Calculations on Ca6ZrS8 in Fm-3m with r2SCAN shifted to the HSE06 gap yield a direct absorption edge (α = 10 μm⁻¹) of 3.69 eV, a direct-transition absorption coefficient α(589 nm) of 0.00 per μm and a η_max of an ideal 0.5 μm thick solar cell (direct transitions only) of 3.0 %.